DFT results

Crystal; Symmetry; Functional; Result
Ca2LaSb2; P-3m1; r²SCAN+rVV10; "mean atoms-in-molecules (AIM) basin volume for La 26.7 Å^3; mean atoms-in-molecules (AIM) basin volume for Ca 16.7 Å^3; mean atoms-in-molecules (AIM) basin volume for Sb 55.0 Å^3"
TiVMn2; Fm-3m; r2SCAN; "logarithmic volume derivative of the magnetic moment 4.76; bulk modulus −V(∂P/∂V) 73.4 GPa"